Crystal & System & Functional & Bond length N-Ga (at the defect) [Å] \\
\hline
bixbyite indium oxide & complex formed by a N-on-O substitution and a Ga-on-In substitution, charge 0, C1 symmetry & PBEsol at r2SCAN's lattice & 2.004 \\